First-principles data

When a Si dangling bond (backed by three N) with added S near the interface of SiO2 on Si3N4 (6.8 Å into the amorphous Si3N4 from interface 1) is calculated with HISS (remark: one site in one model; a lower structure may be missing; the passivant also bonds to other atoms; the same calculation in HSE06 missed its lab check), the Et − Ev (+1/-1), a-Si3N4 is 2.84 eV and the Et − Ev (-1/-3), a-Si3N4 is 3.64 eV.